Computed values

PBE predicts that K2Al2Sb2O7 [P-3m1, trigonal] has a magnetic moment of 0.00 μB per atom. r²SCAN predicts that Na2MnP [P4/nmm] has a magnetic moment of 0.00 μB per atom.